First-principles data

Within LAK on r2SCAN geometries, an O atom (bonded to 2 Ga and 1 Zn at 1.83 to 2.00 Å) in In-Ga-Zn oxide (amorphous, 1:3:2 metal atomic ratio) (non-defective cell, melt-quench realization 4) (remark: such values missed their lab check; a learned potential made the glass) is found to have a C_Q(¹⁷O) of 5.24 MHz.

One impact of a neutral 48 eV Ar atom on graphite(0001) surface (incident along the normal, aimed at a point 0.1 Å from the highest C atom, on a line that passes 0.10 Å from C at the top and 1.36 Å from C at the top, slab at 0 K, depths below the host's highest atom, negative above it) was studied in r2SCAN molecular dynamics (remark: one trajectory, not a mean), where its potential energy change ΔV at 0.9 fs along the trajectory equals -0.03 eV, its potential energy change ΔV at 5.1 fs along the trajectory equals 0.20 eV, its potential energy change ΔV at 9.4 fs along the trajectory equals 2.29 eV, its potential energy change ΔV at 14 fs along the trajectory equals 11.07 eV, its potential energy change ΔV at 18.3 fs along the trajectory equals 21.99 eV and its potential energy change ΔV at 20.5 fs along the trajectory equals 21.96 eV.